First-principles data

When cubic CdZn$_{3}$Ca$_{8}$Si$_{4}$ in Pm$\bar{3}$m, #221 is calculated with PET-OMat-S (machine-learned potential), the average volume per atom is 24 Å^3/atom.
We ran DFT (r2SCAN) on NbNi4Al in F-43m and found that its average volume per atom is 12 Å^3/atom.
We ran PET-OMAD-S (machine-learned potential) on monoclinic Ti$_{2}$Ag$_{2}$Sc$_{2}$Se$_{5}$S$_{3}$ in Cm, #8 and found that its average volume per atom is 22 Å^3/atom.
We ran DFT (PBEsol) on orthorhombic ZnCdS$_{2}$ in Pmc2$_{1}$, #26 and found that its average volume per atom is 22 Å^3/atom.
When AuAsTe in P-1 is calculated with DFT (PBEsol), the average volume per atom is 24 Å^3/atom.
We ran rigid-ion Morse (force field) on tetragonal zirconium titanate in P$\bar{4}$2$_{1}$m, #113 and found that its average volume per atom is 12 Å^3/atom.
When LaSn in Cmcm is calculated with SevenNet-l3i5 (machine-learned potential), the average volume per atom is 32 Å^3/atom.
When trigonal VZrHfS$_{6}$ in P312, #149 is calculated with r2SCAN+D3(BJ), the average volume per atom is 21 Å^3/atom.